Simulation summary

GGA-PBEsol gives TaVCN (P-6) a volume of 10 Å³ per atom.
GGA-PBEsol predicts that NiCuAl2 (P4/mmm) (+1.2% biaxial strain in the (001) plane) (remark: doubtful) has a strain normal to the (001) plane of -1.528 %.
GGA-PBEsol gives ordered Hf₀.₅Zr₀.₅O₂ (P-4m2, #115) (uniaxially strained by +1.6% along [110], zero transverse strain) an energy relative to the unstrained cell of 3.919 meV/atom and a uniaxial stress, positive in tension of 7.559 GPa.
LAK gives PbCaZr₂O₆ (P4/mmm, #123) a calculated smallest direct gap of 3.422 eV.
GGA-PBE predicts that Pb2SnTiO6 (P4/mmm) (remark: doubtful: it includes the strain energy of another functional's geometry) has an energy of formation of -1.8 eV per atom.
r²SCAN gives SnCO4 (C2/m) a calculated smallest direct gap of 1.980 eV.
GGA-PBE gives a 2D sheet of ordered In₀.₅Ga₀.₅Se (remark: doubtful) an electron affinity of 3.9 eV.
AM05 gives ScBi₂AlO₆ (R3, #146) (biaxially strained by +3% in the (0001) plane) a calculated band gap of 2.8 eV.
PET-MAD-S 1.6 (machine-learned potential) predicts that Hf₃GeO₈ (Pmm2, #25) has a volume of 11 Å³ per atom.
LDA predicts that CdS (P3m1, #156) has a hole mass (harmonic mean over directions) of 0.264 m_e. When CdS (wurtzite, zincblende) is measured, the hole mass is 0.8 m_e (300 K).
GGA-PBEsol gives TiPt₃Si₃Ge (Pm, #6) a density of states within about 0.2 eV of the Fermi level of 0.552 states/eV per atom.
GFN1-xTB (tight binding) predicts that HfSi₅N₈ (R-3m, #166) has a calculated smallest direct gap of 1.509 eV.
GGA-PBEsol predicts that Na4AgF3Br2 (Immm) (+1% uniaxial strain along [010]) has a lattice constant a of 3.587 Å, a lattice constant b of 5.523 Å, a lattice constant c of 18.52 Å, a density of 3.770 g/cm³, a mean distance to the nearest neighbour of 2.456 Å and a shortest distance from Br to its first shell of neighbours of 2.794 Å.
PBE0 gives TaSbO₅ (Pm, #6) a calculated smallest direct gap of 4.264 eV.
GGA-PBEsol gives Ca6MgTl (R-3m) (-3% biaxial strain in the (0001) plane) a volume of 32 Å³ per atom.
r²SCAN+rVV10 predicts that 21R-ZnS (R3m) (started as R3m (form 1)) (remark: doubtful: it includes the strain energy of another functional's geometry) has an energy of formation of -1.0 eV per atom. When ZnS (phase not stated) is measured, the formation enthalpy is -205.98 kJ/mol (298.15 K).